* KCaLaH₆ [P6̄, hexagonal]: DFT (r2SCAN) ΔHf -0.58 eV atom⁻¹
* Cs2PaUO6 [Fm-3m]: hybrid DFT (HSE06) computed min. direct gap 3.82 eV, mass per unit volume 8.16 g/cm^3
* AlB2-type tungsten diboride: DFT (r2SCAN) shear modulus μ 158 GPa, modulus of elasticity in tension 410 GPa
* PrAuGe [P6₃mc, hexagonal]: DFT-PBE volume per atom 23.4 Å^3/atom
* K₃Au₃Sb₂ [R3̄m, rhombohedral]: HSEsol total magnetic moment per atom 0.00 μ_B/atom
* Y₃FeO₆ [Cmc2₁, orthorhombic]: hybrid DFT (HSE06) computed min. direct gap 4.57 eV
* Cs₂Os₂O₉ [R3̄m, rhombohedral]: DFT (r2SCAN) volume per atom 20.7 Å^3/atom
* Ca₅Mn₂O₈ [Immm, orthorhombic]: r²SCAN+U volume per atom 13.3 Å^3/atom